Y<sub>6</sub>Si<sub>2</sub>PTe<sub>3</sub> [C2/m, #12], (001) in-plane biaxial strain of +3%
functional: r²SCAN
longest Si bond length in the first coordination shell: 2.937 Å
out-of-plane strain ε<sub>⊥</sub> for the (001) orientation: -2.132 %

β-ZrSi [Cmcm], +0.75% uniaxial strain along [100]
functional: r²SCAN
longest Si bond length in the first coordination shell: 2.923 Å
mean strain normal to the load axis: -0.198 %

Zr2PtNiSi4 [Cmc21], +0.75% biaxial strain in the (001) plane
functional: r²SCAN
longest Si bond length in the first coordination shell: 3.049 Å
out-of-plane strain ε<sub>⊥</sub> for the (001) orientation: -0.674 %

Ba2SiO4 [P21/m], -1.2% biaxial strain in the (100) plane
functional: HSE06
longest Si bond length in the first coordination shell: 1.639 Å
out-of-plane strain ε<sub>⊥</sub> for the (100) orientation: 1.122 %

NiCoGeSi [Pm, #6], (001) in-plane biaxial strain of -0.5%
functional: r²SCAN
longest Si bond length in the first coordination shell: 2.363 Å
out-of-plane strain ε<sub>⊥</sub> for the (001) orientation: 0.484 %

Sr<sub>3</sub>SiO [Imma, #74]
functional: HSE06
longest Si bond length in the first coordination shell: 3.982 Å

In2Si2O7 [C2/m], -3% biaxial strain in the (010) plane
functional: HSE06
longest Si bond length in the first coordination shell: 1.630 Å
out-of-plane strain ε<sub>⊥</sub> for the (010) orientation: 3.349 %

lanthanum oxyorthosilicate [C2/c, #15], (001) in-plane biaxial strain of +3%
functional: r²SCAN
longest Si bond length in the first coordination shell: 1.656 Å
out-of-plane strain ε<sub>⊥</sub> for the (001) orientation: -2.382 %

orthorhombic tridymite (silica) [C222<sub>1</sub>, #20], (010) in-plane biaxial strain of +2.4%
functional: HSE06
longest Si bond length in the first coordination shell: 1.609 Å
out-of-plane strain ε<sub>⊥</sub> for the (010) orientation: -0.442 %

PbY<sub>6</sub>Ge<sub>3</sub>Si<sub>4</sub> [P1, #1], (001) in-plane biaxial strain of -3%
functional: r²SCAN
longest Si bond length in the first coordination shell: 2.399 Å
out-of-plane strain ε<sub>⊥</sub> for the (001) orientation: 2.312 %

Si<sub>13</sub>C [Imm2, #44], under an applied pressure of 20 GPa
functional: r²SCAN
longest Si bond length in the first coordination shell: 2.263 Å
ΔV/V: -13.62 %

NbPdSi [Pnma], +1% uniaxial strain along [100]
functional: r²SCAN
longest Si bond length in the first coordination shell: 2.756 Å
mean strain normal to the load axis: -0.322 %

NbZrSiGe [Pmmm, #47], (100) in-plane biaxial strain of -0.5%
functional: r²SCAN
longest Si bond length in the first coordination shell: 2.681 Å
out-of-plane strain ε<sub>⊥</sub> for the (100) orientation: 0.430 %

Mn5Co6Si [Immm]
functional: GGA-PBEsol
longest Si bond length in the first coordination shell: 2.412 Å

FeZr<sub>2</sub>Si<sub>2</sub> [C2/m, #12], uniaxially strained by -0.5% along [001]
functional: r²SCAN
longest Si bond length in the first coordination shell: 2.888 Å
mean strain normal to the load axis: 0.123 %

Ti<sub>3</sub>Si<sub>5</sub>Ge [C2, #5], uniaxially strained by -1.5% along [100]
functional: r²SCAN
longest Si bond length in the first coordination shell: 2.811 Å
mean strain normal to the load axis: 0.186 %

Ru<sub>3</sub>WZr<sub>2</sub>Si<sub>3</sub> [Amm2, #38]
functional: r²SCAN
longest Si bond length in the first coordination shell: 2.781 Å

Bi2Si2O7 [C2/m], -0.5% biaxial strain in the (001) plane
functional: HSE06
longest Si bond length in the first coordination shell: 1.644 Å
out-of-plane strain ε<sub>⊥</sub> for the (001) orientation: 0.601 %

W<sub>2</sub>VSi<sub>6</sub> [Immm, #71], under an applied pressure of 4 GPa
functional: r²SCAN
longest Si bond length in the first coordination shell: 2.652 Å
ΔV/V: -1.760 %

HgAg<sub>2</sub>SiS<sub>4</sub> [Pmn2<sub>1</sub>, #31]
functional: HSE06
longest Si bond length in the first coordination shell: 2.140 Å

TaTi3C2Si2 [Pmm2]
functional: r²SCAN
longest Si bond length in the first coordination shell: 3.053 Å

Rb<sub>2</sub>SiSb<sub>2</sub> [Ibam, #72], (010) in-plane biaxial strain of +0.5%
functional: HSE06
longest Si bond length in the first coordination shell: 2.608 Å
out-of-plane strain ε<sub>⊥</sub> for the (010) orientation: -0.186 %

TaMo<sub>2</sub>TiSi<sub>4</sub> [Pmm2, #25], (100) in-plane biaxial strain of -2.4%
functional: r²SCAN
longest Si bond length in the first coordination shell: 3.208 Å
out-of-plane strain ε<sub>⊥</sub> for the (100) orientation: 2.732 %

Ni<sub>2</sub>Co<sub>2</sub>Hf<sub>3</sub>Si<sub>5</sub> [Pmm2, #25], under an applied pressure of 12 GPa
functional: r²SCAN
longest Si bond length in the first coordination shell: 3.054 Å
ΔV/V: -6.136 %